Compound & Symmetry & System & Functional & Remark & Substitutional energy [eV] \\
\hline
cubic Laves phase Cr2Ti & - & Sb incorporated on the Cr sublattice (Sb_Cr), 1-in-16 replacement & r²SCAN & - & -0.06 \\
Be2CuGaTe4 & I-42m & I substituting for Te, 1 in 16 & HSE & doubtful: it includes the strain energy of another functional's geometry & 1.58 \\